Simulation summary

formula	system	theory	remark	Ga 1s binding energy shift in the initial-state approximation, relative to the Ga mean in the pristine film [eV]	initial-state chemical shift of the Ga 1s XPS binding energy from the same atom's defect-free value [eV]
reduced-density amorphous InGaZnO4 (ρ = 4.75 g cm⁻³)	Ga atom (bonded to 4 O; 3.72 Å from the defect) at interstitial H (charge +1; as a hydroxyl; nearest metals In at 2.5 Å, In at 2.5 Å, Zn at 2.6 Å, In at 2.7 Å and In at 2.7 Å)	r²SCAN	not checked against measurements; a learned potential made the glass; without the cell's charged background, about 0.2 eV higher per unit of positive charge; with the core hole its sign may differ	0.29	0.06